A C atom (in a molecule with no bond to the surface; bonded to 3 H and C) of intact adsorbed EtOH on amorphous SiO2 surface with OH at an areal density of 4.1 nm⁻² (adsorbate coverage of 0.69 per nm²) was studied in r2SCAN+rVV10 (remark: one small patch, and a learned potential made the glass; the surface is metastable, as it has a lower form), where its C-H bond distance equals 1.09 Å, its interatomic distance between bonded C atoms equals 1.51 Å and its vertical offset Δz from the highest non-H atom of the pre-adsorption surface equals -0.7 Å.